* Al1 La4 O12 Y3 (space group P1̄, no. 2): PBEsol calculated band gap 4.19 eV
* Mg1 Zn2 Zr1, slab cut parallel to the (110) plane, ~12 Å thick, outermost Mg replaced by Li: HSE06 calculated band gap 0.00 eV
* Ge1 Sb1 Te3 (space group R3̄, no. 148): HSE06+D3 calculated band gap 0.59 eV
* Br1 Cl3 Cs1 H2 Rb1 (space group C2, no. 5): r2SCAN calculated band gap 5.47 eV
* Ag1 Al1 (001) (space group P2₁/m, no. 11), 13.3 Å thick film: r²SCAN+D3(BJ)-ATM+SOC calculated band gap 0.00 eV
* NaNdO2 (space group I41/amd), (001) surface, 5.3 Å film: HSE06 (remark: doubtful) calculated band gap 3.02 eV
* La3 N6 Ta2 (101) (space group I4/mmm, no. 139), 4.0 Å thick film: r2SCAN calculated band gap 0.00 eV
* Sc2 Se2 Te1 (100) (space group Immm, no. 71), 7.8 Å thick film: HSEsol calculated band gap 1.57 eV